1. monoclinic Ga₂O₃, substitutional F impurity at the O site next to a substitutional Li impurity at the Ga site, charge 0, spin 1/2, on the Ga site with 4 O at a mean 1.84 Å and the O site with 3 Ga at a mean 1.91 Å, about C1 symmetry, nucleus: O with 2 Ga at 1.89 to 2.02 Å and 1 Li at 1.95 Å, with the most spin: hybrid DFT (HSE06) oxygen-17 hyperfine interaction tensor eigenvalue closest to zero 67.7 MHz, ¹⁷O principal hyperfine coupling constant (middle by magnitude) 70.5 MHz, ¹⁷O principal hyperfine coupling constant (largest in magnitude) -314 MHz, A_iso^core(¹⁷O) 109 MHz